Relaxed structures from a DFT study of Y at the coincidence interface of Cu(111) with Al-terminated α-Al2O3(0001)

They can include metastable forms and reference structures, such as a clean host or a free molecule. Learned potentials proposed many of the starting structures, and made any amorphous part.

A periodic cell (Al32Cu94O48Y), relaxed in r2SCAN with the first 29 atoms held:
175
Lattice="8.8491 2.1896 0 -6.3208 6.5688 0 0 0 25.072" pbc="T T T"
O 0.329 1.472 20.946
O -5.209 5.547 20.946
O 1.09 8.306 20.946
O -2.054 2.278 20.986
O 4.766 2.576 20.965
O 2.378 3.343 20.965
O -0.176 3.919 20.971
O -2.837 4.761 20.971
O 4.236 5.027 20.965
O 1.584 5.838 20.986
O -0.777 6.645 20.971
O -3.319 7.209 20.986
Al 1.89 1.812 21.514
Al 6.335 2.918 21.514
Al -1.263 5.108 21.515
Al 3.155 6.215 21.514
Cu -2.489 2.88 23.58
Cu 0.013 2.957 23.582
Cu -3.765 5.079 23.582
Cu 1.279 5.161 23.58
Cu -2.58 7.284 23.58
Cu -0.038 7.289 23.582
Cu 2.517 2.939 23.73
Cu 5.046 2.898 23.73
Cu 3.817 5.109 23.73
Cu 1.235 0.764 23.788
Cu 7.571 2.875 23.788
Cu 2.574 7.307 23.788
Cu -1.263 5.108 23.91
Cu -1.205 2.293 0.627
Cu 5.117 4.447 0.644
Cu -3.728 6.626 0.64
Cu 1.277 6.646 0.645
Cu 0.041 0.073 0.721
Cu 6.355 2.246 0.691
Cu 1.292 2.28 0.676
Cu 3.821 2.266 0.664
Cu -2.517 4.421 0.697
Cu 0.095 4.452 0.676
Cu 2.573 4.469 0.652
Cu -1.235 6.688 0.66
Cu 3.866 6.654 0.672
Cu 0.083 1.611 2.721
Cu 2.605 1.599 2.705
Cu 5.131 1.611 2.728
Cu -1.174 3.798 2.708
Cu 1.361 3.796 2.726
Cu 3.875 3.799 2.706
Cu 6.41 3.796 2.694
Cu -4.964 5.983 2.72
Cu -2.441 5.981 2.707
Cu 0.075 5.984 2.706
Cu 2.609 5.992 2.697
Cu 5.131 5.973 2.733
Cu 1.341 8.169 2.73
Cu 1.387 0.947 4.771
Cu -2.4 3.13 4.761
Cu 0.122 3.134 4.775
Cu 2.65 3.135 4.774
Cu 5.171 3.136 4.762
Cu 7.701 3.138 4.763
Cu -3.67 5.323 4.767
Cu -1.144 5.324 4.77
Cu 1.386 5.33 4.759
Cu 3.909 5.324 4.776
Cu -2.413 7.512 4.768
Cu 0.122 7.508 4.769
Cu 2.652 7.515 4.771
Cu 0.148 0.302 6.802
Cu -1.103 2.474 6.843
Cu 1.428 2.466 6.839
Cu 3.934 2.465 6.834
Cu 6.468 2.476 6.803
Cu -2.375 4.657 6.814
Cu 0.156 4.663 6.812
Cu 2.684 4.675 6.822
Cu 5.229 4.654 6.809
Cu 3.948 6.849 6.833
Cu -3.638 6.852 6.83
Cu -1.1 6.856 6.812
Cu 1.44 6.855 6.835
Cu 1.453 4.007 8.836
Cu 4.014 4.01 8.82
Cu -4.939 6.22 8.829
Cu -2.314 6.197 8.841
Cu 0.223 6.183 8.85
Cu 1.472 8.414 8.836
Cu 0.22 1.831 8.918
Cu 5.241 1.819 8.861
Cu -3.596 3.959 8.863
Cu -1.094 4.011 8.881
Cu 6.544 3.999 8.919
Cu 2.711 1.762 8.986
Cu 2.75 6.202 8.977
Cu -3.71 5.559 10.676
Cu 2.776 3.461 10.771
Cu 0.288 7.772 10.788
Cu 5.303 3.345 10.917
Cu 0.226 3.402 10.886
Cu -0.938 5.574 10.903
Cu -0.977 1.125 10.975
Cu 4.174 1.105 11.047
Cu 1.522 5.487 11.029
Cu -2.326 3.399 11.086
Cu 4.077 5.552 11.097
Cu 2.713 7.747 11.128
Y 1.785 1.464 12.34
Cu -2.571 5.472 12.583
Cu -0.857 2.573 12.844
Cu 3.875 3.682 12.805
Cu 0.56 6.746 12.816
Al 1.274 4.409 13.586
Al 5.613 5.446 13.675
Al -1.83 7.604 13.654
Al 2.363 8.612 13.664
O 0.815 2.8 14.144
O 3.265 2.154 14.184
O -4.866 6.891 14.234
O -1.095 1.137 14.385
O -1.665 3.555 14.418
O 5.158 3.904 14.364
O -4.261 4.427 14.392
O 2.797 4.643 14.382
O 0.166 5.475 14.389
O -2.379 6.119 14.409
O 1.986 7.132 14.404
O -0.317 7.95 14.357
Al 1.85 1.775 15.312
Al 6.287 2.871 15.321
Al 3.148 6.15 15.325
Al -1.279 5.051 15.359
Al 3.766 3.634 15.642
Al -3.823 5.773 15.578
Al -0.698 2.498 15.652
Al 0.619 6.878 15.662
O 2.85 0.76 16.502
O 0.492 1.456 16.522
O 4.895 2.524 16.518
O 2.258 3.14 16.514
O -0.288 4.024 16.55
O 3.531 7.544 16.54
O 7.273 1.862 16.567
O 6.668 4.235 16.573
O -2.66 4.74 16.575
O 4.12 5.141 16.58
O 1.771 5.82 16.581
O -0.881 6.425 16.576
Al 1.249 4.344 17.478
Al 5.666 5.451 17.486
Al -1.925 7.625 17.463
Al 2.509 8.725 17.464
Al 1.883 1.8 17.915
Al 6.307 2.895 17.928
Al -1.282 5.088 17.939
Al 3.146 6.179 17.925
O -4.942 6.874 18.748
O -0.981 1.025 18.757
O 3.438 2.113 18.752
O 0.845 2.995 18.756
O -1.787 3.589 18.775
O 5.268 4.09 18.775
O 2.638 4.677 18.77
O 0.278 5.392 18.776
O -2.322 6.289 18.771
O 4.703 6.495 18.769
O 2.107 7.377 18.765
O -0.527 7.966 18.76
Al -0.639 2.546 19.813
Al 3.788 3.641 19.821
Al -3.797 5.833 19.812
Al 0.629 6.922 19.812
Al 4.43 1.096 20.046
Al 1.264 4.365 20.049
Al 2.526 8.754 20.032
Al 5.678 5.471 20.052

A periodic cell (Al32Cu95O48Y), relaxed in r2SCAN with the first 29 atoms held:
176
Lattice="8.8491 2.1896 0 -6.3208 6.5688 0 0 0 25.072" pbc="T T T"
O 0.329 1.472 20.946
O -5.209 5.547 20.946
O 1.09 8.306 20.946
O -2.054 2.278 20.986
O 4.766 2.576 20.965
O 2.378 3.343 20.965
O -0.176 3.919 20.971
O -2.837 4.761 20.971
O 4.236 5.027 20.965
O 1.584 5.838 20.986
O -0.777 6.645 20.971
O -3.319 7.209 20.986
Al 1.89 1.812 21.514
Al 6.335 2.918 21.514
Al -1.263 5.108 21.515
Al 3.155 6.215 21.514
Cu -2.489 2.88 23.58
Cu 0.013 2.957 23.582
Cu -3.765 5.079 23.582
Cu 1.279 5.161 23.58
Cu -2.58 7.284 23.58
Cu -0.038 7.289 23.582
Cu 2.517 2.939 23.73
Cu 5.046 2.898 23.73
Cu 3.817 5.109 23.73
Cu 1.235 0.764 23.788
Cu 7.571 2.875 23.788
Cu 2.574 7.307 23.788
Cu -1.263 5.108 23.91
Cu -1.254 2.214 0.618
Cu 3.778 2.184 0.643
Cu 2.536 4.392 0.643
Cu 5.069 4.364 0.642
Cu -3.772 6.545 0.618
Cu 1.238 6.561 0.618
Cu 1.246 2.205 0.663
Cu 6.316 2.161 0.663
Cu -2.563 4.337 0.656
Cu 0.053 4.365 0.656
Cu -1.279 6.617 0.657
Cu 3.819 6.574 0.664
Cu 2.529 8.756 0.701
Cu -0.011 1.461 2.686
Cu 2.521 1.454 2.673
Cu 5.051 1.468 2.7
Cu -1.265 3.646 2.664
Cu 1.28 3.642 2.699
Cu 3.793 3.644 2.701
Cu 6.324 3.636 2.672
Cu -5.045 5.839 2.686
Cu -2.525 5.832 2.665
Cu -0.002 5.83 2.665
Cu 2.533 5.84 2.673
Cu 5.047 5.821 2.699
Cu 1.264 8.008 2.686
Cu 1.243 0.743 4.717
Cu -2.535 2.897 4.709
Cu -0.013 2.91 4.707
Cu 7.574 2.883 4.715
Cu -3.79 5.112 4.709
Cu -1.266 5.101 4.695
Cu 1.279 5.104 4.711
Cu -2.54 7.302 4.711
Cu 0.005 7.281 4.709
Cu 2.555 7.296 4.718
Cu 2.526 2.916 4.76
Cu 5.052 2.909 4.76
Cu 3.795 5.1 4.76
Cu -1.283 2.104 6.714
Cu -2.537 4.364 6.71
Cu 0.004 4.368 6.709
Cu -3.853 6.608 6.72
Cu -1.271 6.566 6.71
Cu 1.33 6.582 6.72
Cu 6.31 2.144 6.796
Cu 1.233 2.204 6.796
Cu 3.766 2.179 6.819
Cu 2.536 4.388 6.819
Cu 5.066 4.351 6.819
Cu 3.823 6.57 6.796
Cu 2.525 8.748 6.783
Cu -1.282 3.48 8.617
Cu -2.656 5.918 8.626
Cu 0.13 5.89 8.624
Cu 5.007 1.421 8.832
Cu 1.259 3.694 8.835
Cu 5.102 5.803 8.833
Cu -0.004 1.413 8.851
Cu 2.47 1.49 8.909
Cu 3.788 3.637 8.879
Cu 6.308 3.57 8.913
Cu -5.087 5.842 8.855
Cu 2.586 5.852 8.908
Cu 1.287 8.031 8.853
Cu -1.271 5.083 10.195
Cu -0.005 2.979 10.754
Cu -3.729 5.054 10.762
Cu -0.073 7.239 10.755
Cu 5.028 2.831 10.944
Cu 2.478 2.959 10.944
Cu 3.861 5.106 10.936
Cu 1.198 0.753 11.017
Cu 7.576 2.828 11.018
Cu 2.591 7.314 11.011
Cu -2.522 2.875 11.058
Cu 1.281 5.117 11.057
Cu -2.564 7.287 11.05
Y -1.262 5.103 12.631
Cu -0.804 2.242 12.777
Cu 3.792 3.645 12.821
Cu -3.969 6.128 12.781
Cu 0.979 6.936 12.777
Al 4.438 1.23 13.627
Al 1.379 4.297 13.63
Al 5.564 5.412 13.629
Al 2.53 8.755 13.663
O -1.681 3.667 14.315
O 0.192 5.464 14.315
O -2.3 6.187 14.313
O -1.061 1.163 14.407
O 3.331 2.296 14.386
O 0.746 2.855 14.354
O 5.193 3.92 14.386
O -4.217 4.492 14.355
O 2.857 4.722 14.386
O -4.779 6.903 14.407
O 2.051 7.252 14.405
O -0.318 7.972 14.354
Al 1.883 1.837 15.329
Al 6.316 2.897 15.33
Al 3.181 6.207 15.33
Al -1.263 5.107 15.429
Al -0.626 2.538 15.638
Al -3.806 5.839 15.639
Al 0.642 6.943 15.637
Al 3.794 3.647 15.665
O 2.891 0.798 16.548
O 6.712 4.29 16.548
O 1.777 5.854 16.548
O 0.523 1.484 16.57
O 7.302 1.896 16.57
O 4.946 2.572 16.571
O 2.286 3.186 16.571
O -0.29 4.071 16.569
O -2.648 4.782 16.569
O 4.148 5.183 16.571
O -0.853 6.469 16.569
O 3.555 7.562 16.57
Al 4.423 1.094 17.484
Al 1.267 4.379 17.484
Al 5.69 5.469 17.484
Al -6.32 6.567 17.479
Al 1.895 1.826 17.929
Al 6.32 2.915 17.929
Al 3.165 6.203 17.929
Al -1.263 5.108 17.972
O -0.975 1.04 18.765
O 3.451 2.129 18.774
O 0.85 3.02 18.769
O -1.777 3.605 18.777
O 5.28 4.111 18.774
O -4.128 4.322 18.769
O 2.649 4.704 18.774
O 0.295 5.414 18.777
O -2.308 6.304 18.778
O -4.93 6.892 18.765
O 2.116 7.391 18.765
O -0.511 7.981 18.769
Al -0.634 2.551 19.818
Al 3.793 3.648 19.822
Al -3.792 5.841 19.818
Al 0.637 6.932 19.818
Al -6.32 6.568 20.036
Al 4.433 1.101 20.054
Al 1.268 4.369 20.053
Al 5.68 5.475 20.054

A periodic cell (Al32Cu94O48Y), relaxed in r2SCAN with the first 29 atoms held:
175
Lattice="8.8491 2.1896 0 -6.3208 6.5688 0 0 0 25.072" pbc="T T T"
O 0.329 1.472 20.946
O -5.209 5.547 20.946
O 1.09 8.306 20.946
O -2.054 2.278 20.986
O 4.766 2.576 20.965
O 2.378 3.343 20.965
O -0.176 3.919 20.971
O -2.837 4.761 20.971
O 4.236 5.027 20.965
O 1.584 5.838 20.986
O -0.777 6.645 20.971
O -3.319 7.209 20.986
Al 1.89 1.812 21.514
Al 6.335 2.918 21.514
Al -1.263 5.108 21.515
Al 3.155 6.215 21.514
Cu -2.489 2.88 23.58
Cu 0.013 2.957 23.582
Cu -3.765 5.079 23.582
Cu 1.279 5.161 23.58
Cu -2.58 7.284 23.58
Cu -0.038 7.289 23.582
Cu 2.517 2.939 23.73
Cu 5.046 2.898 23.73
Cu 3.817 5.109 23.73
Cu 1.235 0.764 23.788
Cu 7.571 2.875 23.788
Cu 2.574 7.307 23.788
Cu -1.263 5.108 23.91
Cu -1.296 2.22 0.64
Cu 2.483 4.403 0.644
Cu -3.822 6.548 0.643
Cu 1.188 6.575 0.628
Cu 1.2 2.216 0.678
Cu 3.733 2.191 0.651
Cu 6.27 2.174 0.68
Cu 8.808 2.195 0.721
Cu -2.602 4.349 0.669
Cu 0.002 4.377 0.685
Cu 5.024 4.375 0.655
Cu -1.332 6.621 0.671
Cu 3.773 6.581 0.689
Cu -0.087 1.473 2.727
Cu 2.434 1.46 2.697
Cu 4.955 1.48 2.719
Cu -1.346 3.661 2.704
Cu 1.187 3.66 2.721
Cu 3.699 3.663 2.695
Cu 6.24 3.658 2.697
Cu -5.138 5.848 2.735
Cu -2.616 5.841 2.705
Cu 4.966 5.84 2.725
Cu -0.099 5.854 2.697
Cu 2.433 5.859 2.689
Cu 1.168 8.034 2.717
Cu 4.914 2.943 4.75
Cu 1.125 5.135 4.743
Cu 1.14 0.743 4.793
Cu -2.655 2.937 4.756
Cu -0.126 2.93 4.765
Cu 2.391 2.933 4.755
Cu 7.454 2.935 4.761
Cu -3.922 5.13 4.776
Cu -1.396 5.12 4.76
Cu 3.653 5.13 4.752
Cu -2.669 7.306 4.761
Cu -0.143 7.314 4.757
Cu 2.39 7.316 4.763
Cu -1.441 2.208 6.81
Cu 1.097 2.201 6.849
Cu 3.589 2.2 6.789
Cu 6.135 2.221 6.786
Cu 8.671 2.208 6.82
Cu -2.707 4.412 6.816
Cu -0.171 4.386 6.796
Cu 2.345 4.416 6.781
Cu 4.884 4.405 6.794
Cu -1.445 6.57 6.809
Cu 1.074 6.593 6.811
Cu 3.613 6.605 6.806
Cu -3.959 6.596 6.887
Cu 4.799 1.472 8.764
Cu -1.514 3.678 8.836
Cu 1.089 3.7 8.841
Cu 3.558 3.652 8.778
Cu 4.848 5.861 8.832
Cu 1.016 8.071 8.845
Cu -0.238 1.471 8.858
Cu 6.095 3.687 8.884
Cu -0.215 5.807 8.852
Cu -5.294 5.877 8.894
Cu 2.301 5.888 8.854
Cu -2.733 5.889 8.963
Cu 2.298 1.47 9.05
Cu -0.195 3.031 10.732
Cu -0.411 7.294 10.732
Cu 4.724 2.839 10.77
Cu 3.551 5.039 10.766
Cu -4.074 5.094 10.872
Cu 2.167 7.373 10.932
Cu 0.82 0.758 11.034
Cu 7.209 2.905 11.01
Cu 2.212 3.003 11.025
Cu -1.523 5.094 10.974
Cu -2.789 2.938 11.087
Cu 1.012 5.183 11.078
Y -3.068 7.228 12.54
Cu 3.445 6.397 12.639
Cu -0.878 2.289 12.729
Cu 3.849 3.683 12.759
Cu 0.502 6.91 12.795
Al 1.257 4.362 13.539
Al -6.259 6.561 13.508
Al -3.116 3.265 13.583
O -4.688 6.919 14.246
O 3.402 2.194 14.325
O 0.788 2.882 14.328
O -4.21 4.407 14.345
O 2.805 4.702 14.348
O 2.126 7.263 14.345
O -0.974 1.131 14.37
O -1.596 3.575 14.361
O 5.219 3.963 14.366
O 0.26 5.537 14.384
O -2.317 6.163 14.356
O -0.306 7.982 14.392
Al -1.826 7.653 15.198
Al 1.861 1.845 15.263
Al 6.4 2.941 15.254
Al -1.214 5.039 15.26
Al 3.185 6.184 15.339
Al -3.789 5.769 15.523
Al -0.599 2.549 15.591
Al 3.788 3.695 15.573
Al 0.734 6.936 15.575
O 3.016 0.78 16.42
O 4.896 2.476 16.446
O 0.573 1.472 16.539
O 2.315 3.171 16.545
O 6.728 4.251 16.548
O -2.613 4.763 16.537
O -0.89 6.558 16.466
O 3.599 7.568 16.531
O 7.324 1.895 16.565
O -0.269 4.093 16.559
O 4.154 5.161 16.564
O 1.81 5.872 16.564
Al 1.281 4.388 17.469
Al 5.702 5.459 17.463
Al -6.282 6.554 17.46
Al -1.887 7.653 17.649
Al 1.876 1.862 17.924
Al 6.388 2.92 17.921
Al -1.268 5.061 17.918
Al 3.179 6.196 17.936
O 5.282 4.082 18.738
O 0.286 5.433 18.74
O -4.891 6.894 18.728
O -0.931 1.042 18.757
O 3.443 2.12 18.771
O 0.845 3.036 18.758
O -1.776 3.584 18.765
O -4.114 4.314 18.757
O 2.652 4.697 18.768
O -2.284 6.284 18.775
O 2.135 7.396 18.757
O -0.498 8.002 18.77
Al -0.632 2.553 19.834
Al 3.796 3.654 19.837
Al -3.789 5.834 19.828
Al 0.646 6.927 19.827
Al -6.315 6.569 20.041
Al 4.435 1.099 20.113
Al 1.266 4.371 20.056
Al 5.683 5.473 20.054

A periodic cell (Al32Cu95O48), relaxed in r2SCAN with the first 29 atoms held:
175
Lattice="8.8491 2.1896 0 -6.3208 6.5688 0 0 0 25.072" pbc="T T T"
O 0.329 1.472 20.946
O -5.209 5.547 20.946
O 1.09 8.306 20.946
O -2.054 2.278 20.986
O 4.766 2.576 20.965
O 2.378 3.343 20.965
O -0.176 3.919 20.971
O -2.837 4.761 20.971
O 4.236 5.027 20.965
O 1.584 5.838 20.986
O -0.777 6.645 20.971
O -3.319 7.209 20.986
Al 1.89 1.812 21.514
Al 6.335 2.918 21.514
Al -1.263 5.108 21.515
Al 3.155 6.215 21.514
Cu -2.489 2.88 23.58
Cu 0.013 2.957 23.582
Cu -3.765 5.079 23.582
Cu 1.279 5.161 23.58
Cu -2.58 7.284 23.58
Cu -0.038 7.289 23.582
Cu 2.517 2.939 23.73
Cu 5.046 2.898 23.73
Cu 3.817 5.109 23.73
Cu 1.235 0.764 23.788
Cu 7.571 2.875 23.788
Cu 2.574 7.307 23.788
Cu -1.263 5.108 23.91
Cu -1.198 2.244 0.639
Cu -3.726 6.575 0.646
Cu 0.047 0.026 0.732
Cu 1.299 2.233 0.69
Cu 3.826 2.214 0.666
Cu 6.363 2.195 0.695
Cu -2.509 4.371 0.7
Cu 0.098 4.405 0.677
Cu 2.582 4.421 0.661
Cu 5.121 4.401 0.654
Cu -1.23 6.639 0.683
Cu 1.284 6.596 0.653
Cu 3.869 6.607 0.684
Cu 0.094 1.519 2.739
Cu 2.616 1.505 2.718
Cu 5.142 1.522 2.743
Cu -1.163 3.707 2.718
Cu 1.372 3.705 2.735
Cu 3.889 3.707 2.719
Cu 6.424 3.702 2.71
Cu -4.956 5.891 2.744
Cu -2.435 5.886 2.728
Cu 0.085 5.892 2.725
Cu 2.62 5.902 2.712
Cu 5.142 5.881 2.745
Cu 1.35 8.074 2.748
Cu 1.4 0.81 4.803
Cu -2.387 2.999 4.776
Cu 0.141 3.004 4.782
Cu 2.669 2.999 4.784
Cu 5.19 3.006 4.787
Cu 7.724 2.998 4.787
Cu -3.658 5.187 4.801
Cu -1.132 5.186 4.796
Cu 1.401 5.195 4.779
Cu 3.922 5.195 4.794
Cu -2.398 7.374 4.789
Cu 0.126 7.37 4.797
Cu 2.663 7.377 4.804
Cu -1.076 2.297 6.831
Cu 1.446 2.3 6.848
Cu 3.962 2.291 6.848
Cu 6.495 2.293 6.827
Cu 0.18 4.487 6.84
Cu 2.704 4.495 6.842
Cu 5.238 4.496 6.837
Cu 0.178 0.105 6.867
Cu -2.357 4.482 6.86
Cu -3.616 6.674 6.869
Cu -1.098 6.661 6.864
Cu 1.436 6.673 6.865
Cu 3.968 6.682 6.877
Cu 0.232 1.596 8.906
Cu 2.733 1.587 8.942
Cu 5.271 1.569 8.867
Cu -3.57 3.776 8.931
Cu -1.052 3.776 8.893
Cu 1.497 3.8 8.887
Cu 4.014 3.783 8.869
Cu 6.569 3.788 8.866
Cu 0.219 5.948 8.922
Cu -4.832 5.979 8.944
Cu 2.746 5.975 8.947
Cu 1.467 8.168 8.91
Cu -2.33 5.957 8.956
Cu 5.387 3.059 10.819
Cu 0.306 3.136 10.895
Cu 2.765 3.089 10.944
Cu 0.259 7.453 10.937
Cu -2.281 3.061 11.025
Cu 7.879 3.075 11.002
Cu -1.035 5.222 10.966
Cu 4.113 5.182 10.976
Cu -2.293 7.465 10.999
Cu 2.761 7.525 10.963
Cu 1.496 0.897 11.058
Cu -3.57 5.222 11.059
Cu 1.517 5.266 11.068
Cu -0.761 2.456 12.828
Cu 4.259 2.662 12.767
Cu 3.022 6.129 12.8
Cu -0.916 6.662 12.844
Al 5.63 5.425 13.539
Al 1.209 4.37 13.557
Al 2.546 8.715 13.56
O -1.055 1.117 14.332
O 0.709 2.88 14.306
O -1.695 3.536 14.349
O 5.158 3.904 14.273
O 0.133 5.521 14.306
O 4.552 6.558 14.298
O -4.811 6.883 14.334
O 2.055 7.218 14.319
O 3.314 2.243 14.408
O 2.728 4.725 14.35
O -2.373 6.123 14.369
O -0.413 7.963 14.389
Al 1.791 1.812 15.229
Al 6.325 2.919 15.24
Al -1.958 7.624 15.171
Al -1.306 5.01 15.267
Al -3.853 5.763 15.442
Al 3.129 6.182 15.364
Al 3.714 3.677 15.532
Al 0.658 6.912 15.51
Al -0.669 2.524 15.605
O 2.957 0.768 16.447
O 0.509 1.474 16.543
O 7.282 1.879 16.531
O 4.855 2.478 16.452
O 2.247 3.168 16.541
O -0.322 4.078 16.543
O 6.668 4.236 16.532
O -2.676 4.744 16.533
O -0.935 6.536 16.471
O 3.561 7.542 16.54
O 4.106 5.136 16.55
O 1.74 5.867 16.551
Al 2.526 8.731 17.438
Al 1.237 4.379 17.457
Al 5.655 5.452 17.451
Al -1.916 7.649 17.63
Al 1.857 1.851 17.893
Al 6.349 2.907 17.898
Al -1.304 5.065 17.899
Al 3.148 6.192 17.928
O -0.967 1.032 18.75
O 5.263 4.078 18.74
O 0.257 5.42 18.743
O -4.92 6.89 18.727
O 3.421 2.116 18.773
O 0.829 3.025 18.759
O -1.797 3.582 18.759
O -4.142 4.305 18.761
O 2.629 4.696 18.766
O -2.305 6.281 18.779
O 2.11 7.391 18.756
O -0.52 7.994 18.768
Al -0.64 2.55 19.816
Al 3.786 3.651 19.822
Al -3.8 5.833 19.813
Al 0.635 6.924 19.814
Al 0.001 0 20.025
Al 1.26 4.368 20.045
Al 5.679 5.471 20.043
Al 4.43 1.099 20.099

A slab (Al32Cu94O48Y), relaxed in r2SCAN with the first 29 atoms held:
175
Lattice="8.8491 2.1896 0 -6.3208 6.5688 0 0 0 36.88" pbc="T T F"
O 0.33 1.472 13.375
O -2.054 2.278 13.415
O 4.767 2.576 13.393
O 2.378 3.343 13.393
O -0.175 3.919 13.4
O -2.837 4.761 13.4
O 4.237 5.027 13.393
O -5.208 5.547 13.375
O 1.584 5.838 13.415
O -0.777 6.645 13.4
O -3.318 7.209 13.415
O 1.09 8.306 13.375
Al 1.89 1.812 13.943
Al 6.336 2.918 13.943
Al -1.263 5.108 13.944
Al 3.155 6.215 13.943
Cu -2.489 2.88 16.008
Cu 0.013 2.957 16.011
Cu -3.764 5.079 16.011
Cu 1.28 5.161 16.008
Cu -2.579 7.284 16.008
Cu -0.038 7.289 16.011
Cu 1.235 0.764 16.216
Cu 2.517 2.939 16.158
Cu 5.047 2.898 16.158
Cu 7.571 2.875 16.216
Cu 3.818 5.109 16.158
Cu 2.575 7.307 16.216
Cu -1.263 5.108 16.338
Al -3.159 3.284 6.5
Al 1.265 4.379 6.5
Al -6.319 6.568 6.5
Al -1.895 7.663 6.5
O -1.109 1.205 6.766
O 3.316 2.3 6.766
O 0.777 2.816 6.766
O -1.56 3.643 6.767
O 5.201 3.91 6.766
O -4.268 4.489 6.766
O 2.864 4.737 6.766
O 0.155 5.584 6.767
O -2.383 6.099 6.767
O -4.721 6.927 6.766
O 2.041 7.194 6.766
O -0.297 8.021 6.766
Al 1.898 1.824 7.718
Al 6.322 2.919 7.718
Al -1.263 5.109 7.72
Al 3.162 6.203 7.718
Al -0.631 2.554 7.954
Al 3.794 3.649 7.954
Al -3.791 5.838 7.954
Al 0.633 6.933 7.954
O 2.886 0.793 8.974
O 0.511 1.485 8.972
O 7.309 1.888 8.971
O 4.935 2.58 8.974
O 2.298 3.195 8.975
O -0.276 4.077 8.975
O 6.721 4.29 8.974
O -2.649 4.77 8.976
O 4.149 5.171 8.974
O 1.775 5.863 8.974
O -0.863 6.479 8.976
O 3.561 7.573 8.971
Al -3.159 3.284 9.879
Al 1.265 4.378 9.879
Al -6.319 6.568 9.873
Al -1.895 7.663 9.879
Al 1.899 1.825 10.303
Al 6.32 2.919 10.303
Al -1.263 5.109 10.306
Al 3.162 6.202 10.303
O -0.982 1.035 11.194
O 3.445 2.126 11.203
O 0.86 3.013 11.196
O -1.775 3.619 11.204
O 5.287 4.108 11.203
O -4.139 4.318 11.196
O 2.65 4.712 11.203
O 0.284 5.41 11.204
O -2.297 6.298 11.204
O -4.931 6.902 11.194
O 2.124 7.389 11.194
O -0.51 7.995 11.196
Al -0.633 2.554 12.204
Al 3.794 3.649 12.213
Al -3.79 5.84 12.204
Al 0.634 6.931 12.204
Al -6.319 6.568 12.437
Al 4.433 1.099 12.451
Al 1.266 4.37 12.451
Al 5.683 5.476 12.451
Cu -1.251 2.211 18.144
Cu -3.775 6.537 18.141
Cu 1.236 6.561 18.144
Cu 1.248 2.201 18.185
Cu 3.776 2.178 18.157
Cu 6.316 2.161 18.185
Cu -2.558 4.336 18.184
Cu 0.047 4.367 18.185
Cu 2.532 4.391 18.159
Cu 5.071 4.362 18.16
Cu -1.28 6.608 18.184
Cu 3.815 6.569 18.186
Cu 2.529 8.754 18.235
Cu 2.52 1.438 20.213
Cu -0.004 1.456 20.247
Cu 5.046 1.458 20.24
Cu -1.262 3.64 20.226
Cu 1.274 3.638 20.243
Cu 3.79 3.636 20.219
Cu 6.329 3.635 20.218
Cu -5.049 5.824 20.245
Cu -2.527 5.82 20.222
Cu -0.009 5.828 20.225
Cu 2.522 5.834 20.218
Cu 5.051 5.812 20.241
Cu 1.257 8.012 20.246
Cu 1.255 0.715 22.304
Cu -2.528 2.897 22.295
Cu -0.006 2.908 22.301
Cu 2.523 2.897 22.291
Cu 5.052 2.907 22.294
Cu 7.581 2.904 22.311
Cu -3.789 5.086 22.291
Cu -1.269 5.09 22.302
Cu 1.255 5.099 22.291
Cu 3.782 5.09 22.289
Cu -2.54 7.279 22.285
Cu -0.011 7.283 22.293
Cu 2.525 7.285 22.303
Cu 3.781 2.168 24.349
Cu 2.513 4.356 24.345
Cu -3.81 6.538 24.349
Cu -1.261 2.17 24.384
Cu 1.243 2.17 24.368
Cu 6.311 2.168 24.364
Cu -2.529 4.347 24.367
Cu -0.01 4.355 24.372
Cu 5.049 4.361 24.354
Cu 3.793 6.547 24.351
Cu -1.284 6.552 24.351
Cu 1.253 6.56 24.355
Cu 2.518 8.742 24.39
Cu 2.505 1.42 26.385
Cu 5.047 1.431 26.422
Cu 1.241 3.606 26.439
Cu 3.788 3.631 26.398
Cu 6.32 3.623 26.415
Cu -5.075 5.795 26.437
Cu -2.559 5.806 26.396
Cu -0.026 5.825 26.383
Cu 2.525 5.818 26.38
Cu 5.051 5.81 26.429
Cu -0.013 1.445 26.507
Cu -1.252 3.609 26.475
Cu 1.253 8.001 26.456
Cu 5.054 2.848 28.448
Cu 2.543 2.876 28.392
Cu -1.302 5.114 28.435
Cu 1.2 5.123 28.355
Cu -2.527 7.239 28.444
Cu 1.263 0.639 28.487
Cu -2.549 2.908 28.477
Cu 7.574 2.853 28.528
Cu -3.789 5.073 28.51
Cu 3.786 5.109 28.47
Cu -0.014 7.247 28.529
Cu 2.521 7.271 28.533
Y 0.054 2.941 29.688
Cu 2.56 1.469 30.343
Cu 2.313 5.567 30.334
Cu 3.696 3.592 30.398
Cu 6.182 3.664 30.36
